Calculated properties

We ran r2SCAN on LaTaN2 (space group Pnma) and found that its states at Fermi level with spin-orbit coupling is 0.27 per eV per atom and its cohesive energy with spin-orbit coupling is 6.69 eV/atom.

We ran r2SCAN+rVV10 on NaTlSbBr6 (space group P312) and found that its states at Fermi level with spin-orbit coupling is 0.50 per eV per atom.

We ran r2SCAN on Mg7Bi (space group P-6m2) and found that its states at Fermi level with spin-orbit coupling is 0.38 per eV per atom.

We ran r2SCAN on ScIr5Al4 (space group P4/mmm) and found that its states at Fermi level with spin-orbit coupling is 0.34 per eV per atom and its cohesive energy with spin-orbit coupling is 6.06 eV/atom.

When Sc2PdPt3Si4 (space group P-4m2) is calculated with r2SCAN, the states at Fermi level with spin-orbit coupling is 0.49 per eV per atom.

We ran r2SCAN+rVV10 on La2AsTe (space group R-3m) and found that its states at Fermi level with spin-orbit coupling is 0.44 per eV per atom.

We ran r2SCAN on HfNb2AlC2 (space group P6_3/mmc) and found that its states at Fermi level with spin-orbit coupling is 0.25 per eV per atom and its cohesive energy with spin-orbit coupling is 7.02 eV/atom.

We ran r2SCAN on K3Y2HfS6 (space group C2/m) and found that its states at Fermi level with spin-orbit coupling is 0.34 per eV per atom and its cohesive energy with spin-orbit coupling is 4.86 eV/atom.